Computed values

PBEsol ΔSCF on r2SCAN geometries run on beta-Si3N4 in P63/m, Hf on Si's site next to Si on N's site, charge +3, on the N site with 3 Si at 1.73 to 1.74 Å, atom: Hf with 6 N at 2.48 to 2.64 Å and 4 Si at 2.56 to 2.95 Å, part of the defect (remark: such values missed their lab check, which had only other elements; the frozen core may make Hf's shifts 10 to 20% too large) finished: Hf 4f XPS chemical shift vs. Hf on the Si site (q = 0) = 2.28 eV